4H-SiC (P63mc), Be on C's site, 4H polytype, quasi-cubic (k) C site, charge -2, no free-carrier scattering, averaged over directions
functional: r2SCAN + T-matrix and Boltzmann transport
remark: this method missed its lab check on dopants that give free carriers; the defect's scattering is probably a little low; the change in the bonds probably reaches beyond the atoms calculated
defect concentration nd that lowers κL by 10% at 300 K: 1.3e+19 cm⁻³
defect concentration nd that lowers κL by 50% at 300 K: 2.4e+20 cm⁻³